Compound, System, Theory, Remark, Result
clean Ta(110) surface, "O atom (bonded to H and C, and to 2 Ta of the surface) of intact adsorbed EtOH, surface concentration Γ = 0.81 nm⁻²", r2SCAN+rVV10, "at best metastable, as a reacted form is lower", bond length O-H 0.98 Å; bond length O-C 1.48 Å; shortest bond length O-Ta (to the surface) 2.36 Å; longest bond length O-Ta (to the surface) 2.39 Å; height above the adsorbate-free surface's top heavy atom 1.9 Å
bare SnO2 rutile (110) surface, "surface O atom (bonded to H and 2 Sn; level with the adsorbate-free surface's top heavy atom) beside reacted HCOOH (split into CHO2 (on Sn) and H (on O)), surface concentration Γ = 0.78 nm⁻²", r2SCAN+rVV10, other products may be lower, bond length O-H 0.96 Å; shortest bond length O-Sn 2.12 Å; longest bond length O-Sn 2.13 Å
amorphous InGaZnO4 with 6.9 OH per nm², "O atom (in Cl2HHfO; bonded to H and Hf, and to Ga of the surface; donating an H bond to O) of the adsorbed product of the step O-HfCl3* + H2O → O-HfCl2(OH)* + HCl (earlier: HfCl4 binds at O-H and loses Cl as HCl), coverage 0.86 per nm²", r2SCAN+rVV10, "one small patch, and a learned potential made the glass; the surface is metastable, as it has a lower form; the product may have lower forms", bond length O-H 0.97 Å; bond length O-Hf 2.12 Å; bond length O-Ga (to the surface) 1.97 Å; hydrogen-bond length from H to its acceptor (donated to O) 1.89 Å; height above the adsorbate-free surface's top heavy atom -0.3 Å
"hydroxylated monoclinic HfO2(-111) surface (2.3 terminal OH/nm², 2.3 bridging OH/nm²)", "surface O atom (bonded to H and Hf, and to Si of the adsorbate; accepting an H bond from O; level with the adsorbate-free surface's top heavy atom) beside intact adsorbed SiH3(NEt2), surface concentration Γ = 0.76 nm⁻²", r2SCAN+rVV10, -, bond length O-H 0.96 Å; bond length O-Hf 2.25 Å; bond length O-Si (to the adsorbate) 1.82 Å; hydrogen-bond length from H to its acceptor (accepted from O) 1.76 Å